Q: What does PBEsol give for CoAuAg2 intermetallic (No. 25) (spins ferromagnetic)?
A: The average DOS within approximately ±0.4 eV of the Fermi level is 0.907 states/eV per atom, the near-EF spin polarization is -65.82 % and the largest atomic spin magnetic moment is 1.752 Bohr magnetons.

Q: What does r2SCAN+rVV10 give for ScBN2 (No. 31)?
A: The CBM effective mass is 0.71 m_e.

Task: estimate the r2SCAN result for Ti3AlC2 (titanium aluminum carbide) (No. 194).
Answer: volume 12.7 Å3/atom

Task: estimate the PBE+D3(BJ) result for ReSSe (No. 164) (remark: without LO-TO splitting).
Answer: highest-frequency Γ mode without LO–TO splitting 378 cm^-1

Task: estimate the SCAN result for Cs5NaSe3 (cesium sodium selenide) (No. 189) (remark: doubtful: it includes the strain energy of another functional's geometry).
Answer: formation energy from the elements -1.13 eV/atom

Q: What does revPBE give for Ni4As3Bi (No. 25) (-1.5% uniaxial strain along [100])?
A: The average DOS within approximately ±0.2 eV of the Fermi level is 0.615 states/eV per atom.

Task: estimate the PET-OMAD-S (machine-learned potential) result for PbSbAsO6 (No. 149) (+1.2% biaxial strain in the (0001) plane).
Answer: volume 14.0 Å3/atom

Q: What does PW91 give for Ba3HfSn2O9 (barium hafnium tin oxide) (No. 123) (remark: doubtful)?
A: The hole effective mass (harmonic mean over directions) is 1.473 m_e.